Mn6PtNiN2 (P4/mmm), -1.2% biaxial strain in the (001) plane
functional: r2SCAN+rVV10
average DOS within approximately ±0.2 eV of the Fermi level: 1.154 states/eV per atom
total energy per atom referenced to zero strain: 6.753 meV atom⁻¹
⟨σ_∥⟩ (tension positive): -9.023 GPa